Within scalar-relativistic r²SCAN, the Mn + Y system (two neutral atoms in free space) (lowest electronic state found, spin-unrestricted) is found to have a net number of unpaired spins at a separation of 0.8 Å of 0.00, a net number of unpaired spins at a separation of 0.9 Å of 0.00, a net number of unpaired spins at a separation of 1 Å of 0.00, a net number of unpaired spins at a separation of 1.1 Å of 0.00, a net number of unpaired spins at a separation of 1.2 Å of 0.00 and a net number of unpaired spins at a separation of 1.3 Å of 0.00.
Within scalar-relativistic r²SCAN, the H + Rb system (two neutral atoms in free space) (lowest electronic state found, spin-unrestricted) is found to have a net number of unpaired spins at a separation of 1.3 Å of 0.00, a net number of unpaired spins at a separation of 1.4 Å of 0.00, a net number of unpaired spins at a separation of 1.5 Å of 0.00, a net number of unpaired spins at a separation of 1.6 Å of 0.00, a net number of unpaired spins at a separation of 1.8 Å of 0.00 and a net number of unpaired spins at a separation of 2 Å of 0.00.